First-principles data

formula; system; functional; remark; electron affinity (from the bulk band edge, mean of both faces) [eV]
vacuum-separated ZrO2 (-101) slab containing 8 cation layers and constructed from the monoclinic structure (space group P21/c); relaxed in-plane lattice parameters, as-cut surface areas, clean surfaces; HSE06 on r2SCAN+rVV10 geometries; "not checked against measurements; the k-mesh can miss a band edge"; 2.27